Computed values

trigonal Al4Ga2N5P (P3m1) ((11-20)-plane biaxial strain: +1.5%) was studied in r2SCAN+rVV10, where its DOS within ~0.4 eV of EF equals 0.049 states/eV per atom, its strain-induced change in total energy equals 5.928 meV atom⁻¹ and its average in-plane normal stress (+ tensile, − compressive) equals 5.249 GPa.